Q: What does r2SCAN+rVV10 give for a 2-atom Re cluster on θ-TaN(0001) with a full layer of NH in the sites of the next N (not reacted with the substrate) (remark: this method missed its lab check; rests on an intact structure that is metastable against reacting with the surface; the slab's magnetism may be an artefact; an idealized termination; the flat form isn't level)?
A: The flat-lying to heaped or upright conversion energy is -1.01 eV.